Calculated properties

Task: estimate the HSE06 on r2SCAN geometries result for an In atom (neighbours O at 2.07, 2.15, 2.21, 2.22, 2.24 and 2.27 Å; nearest metal Ga at 3.04 Å; 3.03 Å from the defect) at interstitial H (charge 0; as H on metal; nearest metals Zn at 1.7 Å, Zn at 1.8 Å, In at 3.0 Å, Zn at 3.1 Å and Ga at 3.5 Å) in low-density amorphous InGaZnO4 (5.24 g/cm³) (remark: a learned potential made the glass; the structure isn't a minimum in HSE06; this method's Ga and In couplings were 30 to 70% too small in two measured radicals; the isotropic part lacks core polarization; this form is never the stable one in HSE06).
Answer: a_iso(¹¹⁵In) -25.5 MHz, ¹¹⁵In hyperfine interaction along the principal axis of weakest coupling -25.3 MHz, principal ¹¹⁵In hyperfine coupling constant of intermediate magnitude -25.5 MHz and largest-magnitude principal value of the ¹¹⁵In hyperfine tensor -25.7 MHz